A neutral Ga vacancy in rhombohedral Al3GaO6 (R3, no. 146) (calculated in a cell of 40 atoms) was studied in PBE+D3, where its net spin moment of the cell equals 3 μB and its largest spin moment on one atom equals 0.556 μB.

Within r²SCAN+D3(BJ)-ATM, the (100) surface of orthorhombic Ga3PAs2 (Imm2, no. 44) (6.0 Å thick) is found to have an ionization potential of 5.38 eV.

rhombohedral AlInS3 (R3c, no. 161) was studied in SevenNet-0 (machine-learned potential), where its bulk modulus equals 76 GPa.

Within SevenNet-0 (machine-learned potential), the (001) surface of C54 TiSi2 (4.3 Å thick) is found to have a surface energy of 1.38 J/m².

A sheet of 4H-CdI2 (P63mc) (1 layer) was studied in HSE06@PBE, where its electron affinity equals 3.55 eV.

Within r²SCAN+D3(BJ), Bi2IBr (C2/m) (remark: doubtful: the cell and its end members may not have kept one structure) is found to have an energy of mixing from BiI and BiBr in the C2/m structure of 3.448 meV/atom.

Within PET-OMat-S (machine-learned potential), neutral C in an interstitial position in hcp Au (36-atom supercell, referenced to the pure elements) is found to have a defect formation energy of 3.65 eV.

monoclinic Al4P2AsSb (Cm, no. 8) was studied in DFT (PBE), where its shortest distance between two atoms equals 2.386 Å.